| formula | space group | theory | formation energy [eV atom⁻¹] |
|---|---|---|---|
| rhombohedral GeSb2S4 | R3m | rVV10 | -0.3 |
| tetragonal Pt6FeMn | P4/mmm | SevenNet-l3i5 (machine-learned potential) | -0.2 |
| Ru2CoPdSi8 | R3m | MACE-MPA-0 (machine-learned potential) | -0.3 |
| SnGeBi4Se8 | C2/m | vdW-DF-C09 | -0.4 |
| trigonal MgGeNBi | P3m1 | r2SCAN | -0.1 |
| orthorhombic AlB3As4 | Imm2 | PBE+D3(BJ) | 0.6 |
| tetragonal Bi2ScS4I | P4/mmm | PBEsol | -0.7 |
| Zr2FePd3 | R-3m | PBEsol | -0.4 |